Q: What does r2SCAN ΔSCF on r2SCAN+rVV10 geometries give for an O atom (bonded to C, and to Hf of the surface) of intact adsorbed HCOOH on hydroxylated m-HfO$_{2}$($\bar{1}$11) with terminal and bridging OH coverages of 2.3 and 2.3 nm⁻² (coverage 0.76 per nm²) (remark: not checked against measurements; at best metastable, as a reacted form is lower)?
A: The O 1s binding energy shift relative to O bonded to C in gas-phase HCOOH is -1.04 eV, the initial-state component of the O 1s binding energy shift with respect to O bound to C in gaseous HCOOH is 0.76 eV and the final-state relaxation contribution to the O 1s chemical shift from oxygen bonded to carbon in the free HCOOH molecule is -1.80 eV.

Q: What does B2GP-PLYP-D3(BJ)//ωB97X-D3(BJ) give for the gas-phase dissociation Mo(PF3)4 → Mo(PF3)3 + PF3 (remark: not checked against measurements)?
A: The BDE at 0 K is 1.63 eV.